Computed values

monazite-type lanthanum orthovanadate, fluorine at the oxygen position, site 4e, (x, y, z) = (0.39, 0.22, 0.12), μ limit with the lowest defect E_form / r²SCAN with HSE06 band edges (remark: further charges may be stable) / formation energy with Fermi level in mid gap: 0.04 eV
Pd(NO3)2 (P21/c), (001) surface, ending in O over O / r²SCAN+rVV10 / calculated gap at face: 1.84 eV
silver copper tantalum telluride Ag₂CuTaTe₄ (P4̄2m, no. 111), (001)-oriented surface, terminated by a half layer of Cu, with 2 Te beneath / r²SCAN+rVV10 / calculated gap at face: 1.17 eV
baddeleyite-type hafnium dioxide, hydrogen at the oxygen position, on the 4e position, fractional coordinates 0.43, 0.17, 0.66 / hybrid DFT (HSE06) / zero phonon line (hole capture at charge 0): 5.25 eV / relaxation energy (hole capture at charge 0): 0.97 eV / mean phonon energy (hole capture at charge 0): 66 meV / lower bound on the Huang Rhys factor (hole capture at charge 0): 14.6 / classical barrier to nonradiative capture (hole capture at charge 0): 4.74 eV / emission peak if radiative (hole capture at charge 0): 4.28 eV
intermetallic Ca₃Au₄ (145̄0) (R3̄, no. 148), Au-terminated, with Ca beneath / DFT (r2SCAN) / outer atoms move out from slab middle (Au): -0.22 Å
4H-carborundum, phosphorus–oxygen complex (P_C–Oᵢ) / DFT (r2SCAN) / metastable transition level above valence band (0/-1): 0.62 eV
Pr₄N₂Te₃ (011) (Pnma, no. 62), Te-terminated, with Pr beneath, from the bulk band edges / r²SCAN+rVV10 (remark: 4f levels left out) / electron affinity: 3.59 eV
Ge₂ON₂ (Cmc2₁, no. 36), nickel at the germanium position / r²SCAN with HSE06 band edges / transition level above valence band (+1/0): 0.82 eV / transition level below conduction band (+1/0): 3.61 eV / transition level above valence band (0/-1): 1.66 eV / transition level below conduction band (0/-1): 2.78 eV / transition level above valence band (-1/-2): 3.60 eV / transition level below conduction band (-1/-2): 0.83 eV
calcium zinc oxide Ca₅ZnO₆ (C2/m, no. 12), zinc vacancy defect / hybrid DFT (HSE06) (remark: further charges may be stable) / transition level above valence band (+3/+2): 0.01 eV / transition level below conduction band (+3/+2): 5.14 eV / transition level above valence band (+2/-1): 0.70 eV / transition level below conduction band (+2/-1): 4.45 eV / transition level above valence band (-1/-2): 0.71 eV / transition level below conduction band (-1/-2): 4.44 eV
Fe2P-type dimanganese phosphide (101̄0), Mn-terminated, with P, Mn and Mn beneath / DFT (r2SCAN) / work function: 3.96 eV
SiO₂ (silicon(IV) oxide) (I4̄3m, no. 217), (111)-oriented surface, terminated by a half layer of O, with O beneath, from the bulk band edges / hybrid DFT (HSE06) / ionization potential: 10.28 eV [expt.: SiO2 (amorphous): ionisation energy = 9.4 eV]
Zn₂GeSiN₄ (I4̄, no. 82), zinc vacancy defect, Wyckoff site 2c, atomic coordinates 0, 0.5, 0.25 / hybrid DFT (HSE06) / transition level above valence band (-1/-2): 1.63 eV / transition level below conduction band (-1/-2): 2.37 eV
SrSbSe2F (P4/nmm), (101) surface, ending in Sb over Se and, on the other side, ending in F over SrSe / r²SCAN+rVV10 / mean surface energy: 0.56 J/m² / mean tensile surface stress averaged over directions: 0.6 N/m
Sr6ZrO8 (Fm-3m), O vacancy, site 24e at 0.21 0 0 / DD-RSH-CAM (remark: further charges may be stable) / transition level above valence band (+2/+1): 3.91 eV / transition level below conduction band (+2/+1): 3.01 eV / transition level above valence band (+1/0): 5.31 eV / transition level below conduction band (+1/0): 1.61 eV
nickel vanadium oxide NiVO₃ (P1̄, no. 2), (001)-oriented surface, Ni-terminated, with 3 O beneath / r²SCAN+U / outer atoms move out from slab middle (Ni): -0.48 Å
paracelsian-type SrGa₂Si₂O₈ (102), GaO₂-terminated, with Ga beneath, from the bulk band edges / hybrid DFT (HSE06) / electron affinity: 2.53 eV
ZnWO₄ (zinc tungsten oxide) (P2/c, no. 13) / DFT (r2SCAN) / nearest neighbours (W–O): 1.79 Å / nearest neighbours (Zn–O): 2.03 Å
gallium aluminum arsenide GaAl₂As₃ (Cc, no. 9), silicon at the gallium position / r²SCAN with HSE06 band edges (remark: further charges may be stable) / transition level above valence band (+1/-1): 2.00 eV / transition level below conduction band (+1/-1): 0.08 eV
barium gold sulfide BaAu₂S₂ (I4₁/amd, no. 141), (101)-oriented surface, terminated by a half layer of Au, with BaS beneath, from the bulk band edges / hybrid DFT (HSE06) / electron affinity: 2.48 eV
Ta4AlC3 (P63/mmc), neutral C vacancy, site 2a at 0 0 0, C-rich / DFT (r2SCAN) / unrelaxed formation energy: 0.85 eV / change of net moment: 0.0 μB
anatase titanium(IV) oxide (I4₁/amd, no. 141), interstitial argon, in the growth limit that most favours this defect / r²SCAN with HSE06 band edges / formation energy with Fermi level in mid gap: 5.85 eV
AgSiTeO₆ (010) (C2/c, no. 15), Si-terminated, with 2 O and 2 O beneath / DFT (r2SCAN) / surface energy: 1.11 J/m2
InGaZnO₄ (indium gallium zinc oxide) (P2/m, no. 10), aluminum–magnesium complex (Al_Zn–Mg_Zn), ordered mixed crystal / hybrid DFT (HSE06) / binding energy (positive if they attract) (Al_Zn(+1) + Mg_Zn(0) → Al_Zn–Mg_Zn(+1)): 0.01 eV
lanthanum iridium germanide LaIrGe (I4₁md, no. 109), (101)-oriented surface, terminated by a half layer of La, with La and Ir beneath and, on the other side, terminated by a half layer of La, with Ge beneath / DFT (r2SCAN) / mean surface energy: 1.33 J/m² / mean tensile surface stress averaged over directions: 0.8 N/m